DFT results

1. trigonal Nb2V4W3 (#164): r²SCAN shear modulus 40.2 GPa, Young's modulus 114 GPa, Poisson ratio 0.42, density 11.5 g/cm³, hydrostatic bulk modulus 227 GPa, universal anisotropy index 2.0
2. hexagonal K3Ir2H9 (#194): HSE06 calculated least direct gap 3.51 eV, calculated band gap with spin-orbit coupling 3.45 eV, calculated least direct gap with spin-orbit coupling 3.45 eV
3. rhombohedral Al7Te10 (#155): r²SCAN+rVV10 shifted to the HSE06 gap refractive index at 589 nm (across c) 2.94, refractive index at 589 nm (along c) 2.97
4. monoclinic Ba2Pd6SnSb (#12): r²SCAN elastic constant (C11) 104 GPa, elastic constant (C12) 54.4 GPa, elastic constant (C13) 60.7 GPa, elastic constant (C22) 98.8 GPa, elastic constant (C23) 57.5 GPa, elastic constant (C33) 107 GPa
5. C6H10Cl2N2 (P-1): r²SCAN+rVV10 shifted to the HSE06 gap refractive index at 589 nm (at 28° from a) 1.63, refractive index at 589 nm (nearly perpendicular to the ac plane) 1.84, refractive index at 589 nm (at 7° from c) 1.88
6. BaMoN3 (C2/m): r²SCAN electrons per atom (filled shells, Ba 5p) 5.9, band centre from the valence band top (filled shells, Ba 5p) -12.80 eV, electrons per atom (filled shells, Mo 4d) 3.9, band centre from the valence band top (filled shells, Mo 4d) -4.35 eV, electrons per atom (filled shells, N 2p) 4.0, band centre from the valence band top (filled shells, N 2p) -3.66 eV
7. LiPuSn2Se4 (P2/m): r²SCAN+rVV10 sizes of spin moments (with spin-orbit coupling, Pu) 4.63 μB
8. orthorhombic Mg14HfNb (#38): r²SCAN sizes of spin moments (with spin-orbit coupling, Hf) 0.20 μB, sizes of spin moments (with spin-orbit coupling, Nb) 1.18 μB